Computed values

derived from the RPA on a second structure type (on r2SCAN's orbitals) predicts that wurtzite InP [No. 186] has an abs(E_RPA − E_RPA(rock salt)) of 244 meV per atom.